Calculated properties

| compound | system | method | remark | result |
|---|---|---|---|---|
| cubic diamond (C) | Al_{C}–N_{C} center, charge +1, spin 1/2, about Cs symmetry, nucleus: C with 4 C at 1.52 to 1.55 Å, 2.36 Å from the atom with the most spin, mean of 2 alike, the higher in isotropic coupling's size of 2 such | DD-PBE0 on HSE06 geometries | probably depends on the cell's size | isotropic ¹³C hyperfine coupling a 7.06 MHz; axial ¹³C hyperfine coupling b (A∥ = a + 2b) 3.32 MHz; net spin on the atom (in its Voronoi cell) 0.022 electrons |
| 4H-SiC | Ti_{Si}–O_{i} center, 4H polytype, charge +1, spin 1/2, on the quasi-cubic site of Si, about Cs symmetry, nucleus: C with 1 O at 1.37 Å, 2 Si at 1.84 Å and 1 Ti at 2.35 Å, with the most spin | r2SCAN on HSE06 geometries | in a test radical the isotropic part was over 25% off the all-electron value | isotropic ¹³C hyperfine coupling a 108 MHz; axial ¹³C hyperfine coupling b (A∥ = a + 2b) 55.9 MHz |